Calculated properties

Q: What does PET-OMat-S (machine-learned potential) give for rhombohedral Hf$_3$Si$_3$N$_8$ (space group R3)?
A: The bulk modulus B is 162 GPa.

Task: estimate the MACE-MPA-0 (machine-learned potential) result for hexagonal TiSiC$_2$ (space group P6$_3$mc).
Answer: bulk modulus B 136 GPa

Task: estimate the PET-OMAD-S (machine-learned potential) result for tetragonal Ba$_3$Si$_2$ (space group P4$_3$2$_1$2).
Answer: bulk modulus B 31 GPa

Q: What does PET-OMat-S (machine-learned potential) give for trigonal NbMoN (space group P3m1)?
A: The bulk modulus B is 224 GPa.

Q: What does DFT-r2SCAN give for orthorhombic WTa (space group Cmmm)?
A: The bulk modulus B is 253 GPa.

Q: What does PBE+D3(BJ) give for InAlAsSb (space group P3m1)?
A: The bulk modulus B is 53 GPa.

Task: estimate the PET-OMat-S (machine-learned potential) result for tetragonal ordered Mg$_{0.5}$Zn$_{0.5}$Te (space group P$\bar{4}$m2).
Answer: bulk modulus B 38 GPa

Q: What does PET-OMAD-S (machine-learned potential) give for tetragonal HgAgNaTe$_2$ (space group P$\bar{4}$m2)?
A: The bulk modulus B is 37 GPa.